Simulation summary

Formula  Case  Method  Remark  Shorter of the two H-O distances involved in the reaction at the transition state [Å]  Longer reacting H-O distance at the transition state [Å]  Reacting Ru-O distance at the transition state [Å]
amorphous SiO2 with 4.1 OH per nm²  reaction O-H* + RuO4 → O-RuO3(OH)* at a full inhibitor layer of acetic acid (bound by AcOH + OH* → C2H3O2* + H2O; 3.4 per nm²), 1.45 nm² cell  r²SCAN+rVV10  one patch of a glass that a learned potential made; the slab has a lower form  1.08  1.37  2.39